DFT-r2SCAN run on hexagonal perovskite Ba₅Ta₄O₁₅ finished: average linear CTE at 1000 K = 12.0 ppm/K, average linear CTE at 1300 K = 12.1 ppm/K